First-principles data

At the r²SCAN on HSE06 geometries level, the Te-Sn pair (Te_Si–Sn_Si) in diamond cubic Si in Fd3̄m, no. 227 (charge +1, spin 1/2, about C3v symmetry, nucleus: Te with 3 Si at 2.62 to 2.63 Å and 1 Sn at 2.83 Å, part of the defect, 2.62 Å from the atom with the most spin) (remark: probably depends on the cell's size) shows a net spin on the atom (in its Voronoi cell) of 0.013 electrons.
At the r²SCAN on HSE06 geometries level, the C-Al pair (C_Si–Al_Si) in 3C-SiC in F4̄3m, no. 216 (3C polytype, charge 0, spin 1/2, about Cs symmetry, nucleus: Si with 4 C at 1.88 to 1.93 Å, 3.31 Å from the atom with the most spin, mean of 2 alike) shows a net spin on the atom (in its Voronoi cell) of -0.002 electrons.
At the HSE06 level, the Ti-Sn pair (Ti_Hf–Sn_Hf) in monoclinic HfO₂ in P2₁/c, no. 14 (charge -1, spin 1/2, about C1 symmetry, nucleus: Ti with 7 O at 2.02 to 2.28 Å, part of the defect and with the most spin) shows a net spin on the atom (in its Voronoi cell) of 0.904 electrons, a net s spin on the atom (in its PAW sphere) of 0.005 electrons, a net p spin on the atom (in its PAW sphere) of 0.007 electrons and a net d spin on the atom (in its PAW sphere) of 0.871 electrons.
At the DD-PBE0 on HSE06 geometries level, F on O's site next to F on O's site in monoclinic ZrO2 in P21/c (charge +1, spin 1/2, on the O site with 3 Zr at a mean 2.09 Å and the O site with 3 Zr at a mean 2.09 Å, about C1 symmetry, nucleus: Zr with 5 O at 2.11 to 2.20 Å and 2 F at 2.21 Å, with the most spin) shows a net spin on the atom (in its Voronoi cell) of 0.420 electrons.
According to r²SCAN on HSE06 geometries, the Y-Ti pair (Y_Hf–Ti_Hf) in ordered Hf₀.₅Zr₀.₅O₂ in Pc, no. 7 (polar orthorhombic phase, Hf and Zr in alternate (001) planes, charge 0, spin 1/2, about C1 symmetry, nucleus: Hf with 7 O at 2.09 to 2.21 Å, 2.13 Å from the atom with the most spin) (remark: a lower, rearranged state exists) has a net spin on the atom (in its Voronoi cell) of -0.009 electrons.